DFT results

When the reaction HCOOH* → CHOH* + O* on Ru(0001) precovered with 1.3 (EtCp) per nm² (1.59 nm² cell) is calculated with rev-vdW-DF2, the O-C bond length in the transition state (breaking bond) is 1.79 Å, the transition-state imaginary-mode wavenumber with immobile slab atoms, sign dropped is 282 1/cm, the net Bader charge of the adsorbate at the transition state is -0.70 e and the ZPE correction to the forward barrier is -0.03 eV.